When ZrAg$_{5}$ (F$\bar{4}$3m) is calculated with PET-OMat-S (machine-learned potential), the speed of sound (longitudinal, polycrystalline) is 3.990 km/s, the S-wave velocity of the polycrystalline material is 2.061 km/s and the Debye temperature Θ$_{D}$ from the average sound velocity is 258.2 K.

When ordered Zn$_{0.25}$Cd$_{0.75}$S (P$\bar{4}$3m) is calculated with MACE-MPA-0 (machine-learned potential), the speed of sound (longitudinal, polycrystalline) is 4.167 km/s, the S-wave velocity of the polycrystalline material is 1.990 km/s and the Debye temperature Θ$_{D}$ from the average sound velocity is 229.1 K.

When NbCo2Pt (P4/mmm) is calculated with PBEsol, the speed of sound (longitudinal, polycrystalline) is 5.945 km/s, the S-wave velocity of the polycrystalline material is 3.355 km/s and the Debye temperature Θ$_{D}$ from the average sound velocity is 474.4 K.

We ran LDA on zinc-blende germanium carbide (F$\bar{4}$3m) and found that its speed of sound (longitudinal, polycrystalline) is 8.292 km/s, its S-wave velocity of the polycrystalline material is 5.241 km/s and its Debye temperature Θ$_{D}$ from the average sound velocity is 762.1 K.

We ran PET-OMat-S (machine-learned potential) on vanadium dihydride (Fm$\bar{3}$m) (on the lattice of TiH2) and found that its speed of sound (longitudinal, polycrystalline) is 6.195 km/s, its S-wave velocity of the polycrystalline material is 3.777 km/s and its Debye temperature Θ$_{D}$ from the average sound velocity is 642.0 K.

We ran PBEsol on α-CsSnI3 (Pm-3m) and found that its speed of sound (longitudinal, polycrystalline) is 2.555 km/s, its S-wave velocity of the polycrystalline material is 1.361 km/s and its Debye temperature Θ$_{D}$ from the average sound velocity is 125.8 K.

When titanium orthosilicate (F$\bar{4}$3m) is calculated with MACE-MPA-0 (machine-learned potential), the speed of sound (longitudinal, polycrystalline) is 8.712 km/s, the S-wave velocity of the polycrystalline material is 3.796 km/s and the Debye temperature Θ$_{D}$ from the average sound velocity is 463.6 K.

When B1 lead(II) telluride is calculated with PET-MAD-S 1.6 (machine-learned potential), the speed of sound (longitudinal, polycrystalline) is 2.872 km/s, the S-wave velocity of the polycrystalline material is 1.595 km/s and the Debye temperature Θ$_{D}$ from the average sound velocity is 161.5 K. Experimentally, PbTe (Fm-3m) has a longitudinal speed of sound of 2900 m/s (NaCl type), a transverse speed of sound of 1600 m/s (NaCl type) and a Debye temperature of 135.9 K (diffraction, average of cation and anion sublattice values from atomic displacements, laboratory powder XRD).